Calculated properties

Task: estimate the DFT (PBE) result for the (11-20) rhombohedral TiVC2 surface (space group R-3m, rhombohedral) (film thickness 9.0 Å).
Answer: average nearest-neighbor distance 2.021 Å, film thickness measured between the outermost atomic centers 7.505 Å and minimum atomic pair distance r_min 1.918 Å